Computed values

HSE06 hybrid DFT gives neutral V_{Si} (site 5 of 8) in GeSi₁₁ [Fmm2, No. 42] (Ge-rich environment, 36 atoms per supercell) (remark: doubtful: it includes the strain energy of another functional's geometry) a formation enthalpy of 4.1 eV.
DFT (PBEsol) predicts that potassium silver chloride (KAgCl₃) [C2/c, No. 15] has a B0 of 14 GPa.
DFT (PBEsol) predicts that a (100) slab of ordered In₀.₄Al₀.₆Sb [Imm2, No. 44] (8.9 Å slab) has an E_surf of 0.5 J m-2.
DFT (PBEsol) predicts that a (100) slab of Sn₂HgBi₂ intermetallic [P-1, No. 2] (17.6 Å slab) has an E_surf of 0.5 J m-2.
DFT (PBEsol) gives NaGeP [P6₃mc, No. 186] a stiffness matrix element C13 of 17.94 GPa, a stiffness matrix element C33 of 61.38 GPa, a stiffness matrix element C44 of 17.68 GPa, a ν (Hill average) of 0.230, a polycrystalline longitudinal sound velocity of 4.939 km s⁻¹ and a polycrystalline shear wave velocity of 2.926 km s⁻¹.
r2SCAN meta-GGA gives a (11-20) film of ordered Ba₀.₅Sr₀.₅F (thickness t ≈ 9 Å (ordered-cell indices)) a workfunction of 2.2 eV.
HSE06 hybrid DFT predicts that neutral V_{Al} (site 3 of 5) in ordered LaGa₀.₅Al₃.₅ [P4mm, No. 99] (30 atoms per supercell) (remark: doubtful: the average over energy may be far from the value at the Fermi level itself, and can even change the other way) has an electronic DOS in a window of about ±0.4 eV centered on the Fermi energy of 0.377 states/eV per atom.
SevenNet-l3i5 (machine-learned potential) gives neutral V_{Ga} (next to 3 As and 1 Sb) in In₄Ga₃As₆Sb [R3m, No. 160] (relative to the pure elements, supercell of 42 atoms) a formation enthalpy of 1.8 eV.
HSE06 hybrid DFT predicts that a (001) slab of barium silver hafnium selenide (BaAg₂HfSe₄) [I222, No. 23] (8.5 Å slab) has a calculated bandgap of 2.5 eV.
PET-MAD-S 1.6 (machine-learned potential) gives SrCa₂Au₃ intermetallic [P4/mmm, No. 123] a Hill-averaged shear modulus GH of 22.28 GPa, a Hill-averaged Young's modulus of 58.07 GPa, a stiffness matrix element C11 of 76.73 GPa, a stiffness matrix element C12 of 35.45 GPa, a stiffness matrix element C13 of 34.98 GPa and a stiffness matrix element C33 of 77.77 GPa.
DFT (PBEsol) gives gold gallium selenide (AuGaSe₂) [Pna2₁, No. 33] a hole effective mass mh* harmonically averaged over directions of 0.989 m_0.
HISS predicts that a (100) slab of cesium gold sulfide (CsAuS) [Cmcm, No. 63] (10.4 Å slab) (remark: doubtful: the k-mesh, or the interpolation on it, may be too coarse) has a calculated bandgap of 3.1 eV.
DFT (PBEsol) gives a (100) slab of calcium oxide (CaO₂) [Pna2₁, No. 33] (14.0 Å slab) an ionisation energy of 4.1 eV.
N12 predicts that a (100) slab of tantalum molybdenum silicide (Ta₂MoSi₂) [P4/mbm, No. 127] (9.8 Å slab) has an electronic DOS in a window of about ±0.2 eV centered on the Fermi energy of 0.492 states/eV per atom.
r2SCAN meta-GGA gives neutral Mn_{Rh} in manganese rhodium arsenide (MnRhAs) [P6₃mc, No. 186] (36 atoms per supercell) an average displacement of first-nearest-neighbor atoms away from the defect site of 0.025 Å and a maximum atomic displacement in the host lattice of 0.085 Å.
HSE06 hybrid DFT gives lithium copper titanium telluride (LiCu₃TiTe₄) [P-43m, No. 215] a lowest photon energy hν with α ≥ 10 μm⁻¹ of 2.372 eV, a reflectance R at λ = 589 nm of 31.63 %, an optical constant n at 589 nm of 3.570, an imaginary part of the refractive index at 589 nm of 0.009, an optical constant n at 193 nm of 2.158 and an imaginary part of the refractive index at 193 nm of 1.444.
vdW-DF2 predicts that a (11-20) slab of Ni₂CuAl₂ intermetallic [P3m1, No. 156] (4.0 Å slab) (remark: doubtful) has an electronic DOS in a window of about ±0.2 eV centered on the Fermi energy of 0.591 states/eV per atom.
MS0 gives corundum-type Ti2O3 [R-3c] (remark: doubtful: the average over energy may be far from the value at the Fermi level itself, and can even change the other way) an electronic DOS in a window of about ±0.4 eV centered on the Fermi energy of 0.432 states/eV per atom.
r2SCAN+D3(BJ)-ATM gives neutral V_{Cu} in LaCu₂Zn₁₀ intermetallic [P-1, No. 2] (26 atoms per supercell) an electronic DOS in a window of about ±0.4 eV centered on the Fermi energy of 0.350 states/eV per atom.
HISS+SOC predicts that a (100) slab of cesium silver copper bromide (Cs₂AgCuBr₆) [I4/mmm, No. 139] (14.8 Å slab) has a calculated Eg (direct) of 1.239 eV.
r2SCAN-L gives Ag_{Au} in LaYAuZn intermetallic [F-43m, No. 216] (1 out of 8) an electronic DOS in a window of about ±0.4 eV centered on the Fermi energy of 0.933 states/eV per atom.
HSE06 hybrid DFT gives a (11-20) slab of mercury tin selenide (HgSnSe) [P3m1, No. 156] (6.2 Å slab) an EA of 3.3 eV.
HSE06 hybrid DFT predicts that the (100) surface of Ba3In2Ge2 [Immm] (8.9 Å film) has a calculated bandgap of 0.0 eV.
r2SCAN meta-GGA predicts that neutral V_{N} (site 1 of 5) in InGa₅N₅Sb [P3m1, No. 156] (36 atoms per supercell) has an average displacement of first-nearest-neighbor atoms away from the defect site of 0.030 Å and a maximum atomic displacement in the host lattice of 0.062 Å.